According to HSE06 (partly with r2SCAN force constants) + T-matrix and Boltzmann transport, fluorine at the carbon position in zincblende silicon carbide (charge +3, defect conc. 1E20 cm-3, w/o free-carrier scattering) (remark: the same calculation in r2SCAN missed its lab check on dopants that give free carriers; the defect's scattering is probably a little low; rough, as a distortion around the defect is nearly unstable) has a mean phonon-defect scattering rate from the force-constant change alone (2 THz) of 1.2 ns⁻¹, a mean phonon-defect scattering rate from the force-constant change alone (3 THz) of 14 ns⁻¹, a mean phonon-defect scattering rate from the force-constant change alone (4 THz) of 410 ns⁻¹, a mean phonon-defect scattering rate from the force-constant change alone (6 THz) of 55 ns⁻¹, a mean phonon-defect scattering rate from the force-constant change alone (8 THz) of 58 ns⁻¹ and a mean phonon-defect scattering rate from the force-constant change alone (12 THz) of 72 ns⁻¹.